DFT results

V4N5 (I4/m) by TASK → density of states within about 0.4 eV of the Fermi level 0.532 states/eV per atom
LaH2Cl, neutral V_La in a sheet, cell size N_atoms = 72 by HSE12s (remark: doubtful: the cell's symmetry or starting geometry may have kept it from a lower structure) → ionization energy 5.46 eV
La4Zr3O12 (R-3), Cl_O (4-fold site), 1 out of 24 by SevenNet-0 (machine-learned potential) → substitution energy 2.38 eV
Cd4FeOTe4 (I-4) by DFT (PBEsol) → density of states within about 0.4 eV of the Fermi level 0.353 states/eV per atom, spin polarisation near the Fermi level -77.74 %, largest spin moment on one atom 3.102 μB
stannite-type copper cadmium tin selenide by hybrid DFT (HSE06) (remark: doubtful) → calculated widest gap near the Fermi level 0.618 eV; vs experimental value: band gap = 0.96 eV (tetragonal)
Ba2Ag (I4/mmm) by DFT (r2SCAN) → energy of formation -0.18 eV/atom
Mo2Co5Rh (Amm2) by hybrid DFT (HSE06) (remark: doubtful: it includes the strain energy of another functional's geometry) → energy of formation 0.20 eV/atom
cesium sodium iron chloride (I4/mmm), S_Cl, 1 out of 18 by DFT (r2SCAN) → substitution energy 2.66 eV
Ti4Nb2CN5(100) slab (C2/m), film thickness 9.1 Å by hybrid DFT (HSE06) → calculated band gap 0.00 eV
CaCu2Al2 (P4/nmm) by PET-OMAD-S (machine-learned potential) → shear modulus (Hill average) 19.00 GPa, Young's modulus (Hill average) 52.42 GPa, elastic constant C11 110.9 GPa, elastic constant C12 36.60 GPa, elastic constant C13 64.47 GPa, elastic constant C33 101.7 GPa
aluminum antimonide(010) slab (Cm), film thickness 9.6 Å by HISS → calculated band gap 0.00 eV; vs experimental value: bulk AlSb (zincblende, F-43m): band gap = 1.58 eV (300 K)
SnGe2SeTe2 (Cm) by DFT (PBEsol) → volume 26.3 Å³/atom
LiPoO2Br(010) slab (P21/m), film thickness 8.2 Å by HSEsol → calculated band gap 3.75 eV
NiAs-type aluminium phosphide(10-10) slab, film thickness 9.3 Å by DFT (PBEsol) → density of states within about 0.2 eV of the Fermi level 0.294 states/eV per atom
CaHg2 (P6/mmm), neutral Hg vacancy, 36-atom cell by r²SCAN+SOC → density of states within about 0.4 eV of the Fermi level 0.462 states/eV per atom
YNi4GaAl2 (R-3m), (10-10) surface, 5.8 Å film by HSEsol → calculated band gap 0.00 eV